Calculated properties

crystal & space group & functional & m$_h$* (harmonic average over directions) [m₀] \\
\hline
KPO$_3$ (potassium metaphosphate) & R3m, no. 160 & SCAN & 2.860 \\